Calculated properties

## HfNbVTiSi8 (Amm2, #38), superlattice with a 2 + 2 repeat
PBEsol results
enthalpy of formation: -0.53 eV/atom

## PtPdTe4 (P2/m, #10)
rSCAN results
remark: doubtful: it includes the strain energy of another functional's geometry
enthalpy of formation: -0.36 eV/atom

## GeBi2SeTe3, two-dimensional (2D) nanosheet
LAK results
remark: doubtful: it includes the strain energy of another functional's geometry
enthalpy of formation: -0.11 eV/atom

## PtNiZn2 (Pmmm)
MACE-MPA-0 (machine-learned potential) results
enthalpy of formation: -0.40 eV/atom